| crystal | system | theory | remark | result |
|---|---|---|---|---|
| a-Nb₂O₅ | reaction Nb-O + HF → Nb-F + H-O of one molecule with one Nb-O bond, averaged over 3 representative bonds | r2SCAN+rVV10 | barely checked against measurements; a learned potential made the glass; probably about 0.2 eV too low, to judge by coupled cluster on molecules; the search is unsure in glasses with a metal; many such bonds gave no path; at some sites the attacked bond doesn't fully break; at some sites a higher saddle may lie on the way | TS energy (relative to the isolated molecule and bare glass) 0.21 eV |
| Si(111) covered by 1 ML F (one per top Si atom) | etch step (*Si)3SiF + NF3(g) → (*Si)2SiF2 + *Si(NF2) (NF3 breaking the Si-Si back bond), simulation cell with a 1.15 nm² cross-section parallel to the surface | RPBE//r2SCAN+rVV10 | r2SCAN+rVV10 missed its lab check on barriers; a lower path may exist; a structure isn't fully relaxed; the path was followed in a higher electronic state; the saddle covers only part of the step | saddle-point energy relative to the separated reactants 0.99 eV |
| a-Si₂N₂O | reaction Si-N + H2S → Si-SH + H-N of one molecule with one Si-N bond, single representative site, d(Si–N) = 1.73 Å, attacked Si coordination: 1 O + 3 N, leaving N coordination: 3 Si, ∠Si–N–Si = 108° and 111° to the breaking bond | r2SCAN+rVV10 | barely checked against measurements; a learned potential made the glass; probably about 0.2 eV too low, to judge by coupled cluster on molecules; the attacked bond doesn't fully break | TS energy (relative to the isolated molecule and bare glass) 4.69 eV; reaction barrier measured from the molecule's most stable state beside the bond 4.66 eV |
| carbon-doped oxide (SiCOH) with one CH3 per Si (amorphous Si₂₂C₂₂O₃₃H₆₆ model) | reaction Si-O + CH3OH → Si-OCH3 + H-O of one molecule with one Si-O bond, averaged over 3 representative bonds | r2SCAN on r2SCAN+rVV10 geometries | barely checked against measurements; the glass is a bond-switching model; probably about 0.2 eV too low, to judge by coupled cluster on molecules | TS energy (relative to the isolated molecule and bare glass) 1.79 eV; reaction barrier measured from the molecule's most stable state beside the bond 1.94 eV |
| a-GeSe₂ | reaction Ge-Se + H2O → Ge-OH + H-Se of one molecule with one Ge-Se bond, one site chosen for a low-lying TS, d(Ge–Se) = 2.41 Å, ∠Ge–Se–Ge = 108°, 4 Se on the attacked Ge, 2 Ge on the leaving Se | rev-vdW-DF2 on r2SCAN+rVV10 geometries | barely checked against measurements; a learned potential made the glass; probably about 0.2 eV too low, to judge by coupled cluster on molecules; the highest of 2 saddles | TS energy (relative to the isolated molecule and bare glass) 0.20 eV; reaction barrier measured from the molecule's most stable state beside the bond 0.56 eV |